Crystal; Space group; System; Functional; Remark; Calculated band gap [eV]; measured
Nb3Ge2Sn; P3m1; -; HSE12; -; 0.00; -
Sr2MgAl; #99; -; HISS; -; 0.00; -
HfPt2S6; C2/m; -; RS-DDH+SOC; -; 1.73; -
hexagonal BN; -; -; HSE06; -; 5.50; band gap 6.4 eV (hexagonal, approximate)
Ag4BrCl3; Amm2; -; M05-2X; -; 5.24; -
TiNb3W2Al2; I4mm; -; SCAN; -; 0.00; -
NiSn4; #69; -; rev-vdW-DF2; -; 0.00; -
Pt3Au2; P-3m1; +3% biaxial strain in the (11-20) plane; HSE06; -; 0.00; -
AuAgCl6; #149; [0001]–[1-100] shear strain: +2.25%; PBE0; -; 1.48; -
MgSc2Rh; #99; at 6 gigapascals; revTPSS; doubtful: the cell isn't fully relaxed; 0.00; -
In2AlN3; P-3m1; -0.8% biaxial strain in the (0001) plane; HSE06; -; 2.35; -
Ga3AlN2P2; #156; under uniaxial strain of +0.75% in the [11-20] direction; r2SCAN; -; 0.00; -
Mg5Se3Te2; Imm2; -; PBEsol+D3; -; 1.76; -
HfTiNbN3; I4mm; at 3 GPa; HSE06; -; 0.00; -
GaAl2Sb3; P3m1; -; RS-DDH; -; 0.91; -
Cs2NaInH6; #225; at 3 gigapascals; evGW@r²SCAN; -; 3.89; -
MgBe2ZnS4; P-42m; -; HSE06; -; 4.25; -
BaCd2O3; #164; lattice fixed to that of SrCd2O3; LDA; -; 1.13; -
Cu2CdGeS2Se2; #42; -; GW (G₀W₀@HSE06); -; 1.10; -
Mg2C3; Pnnm; -3.6% biaxial strain in the (001) plane; PBEsol; -; 1.96; -
Na4RaP2; #166; under uniaxial strain of -2% in the [1-100] direction; HSE06; -; 1.33; -
Pb3HgSTe3; #38; -; PBEsol0; -; 1.55; -
HfSnSSe3; #156; at 1.5 gigapascals; DD-RSH-CAM+SOC; -; 1.20; -
La4Ga2Si3Ge3; #5; -; PBEsol; -; 0.00; -